DFT results

rhombohedral Bi [R-3m, rhombohedral] | DFT-PBE | unit-cell parameter a 4.585 angstrom | c-axis lattice parameter 12.14 angstrom | density 9.416 g/cm³ | mean distance to the closest neighbouring atom 3.107 angstrom; vs lab value: a = 4.546, c = 11.862 Å (rhombohedral, 298 K, hexagonal axes), density = 9.8 g/cm³ (rhombohedral, 298 K)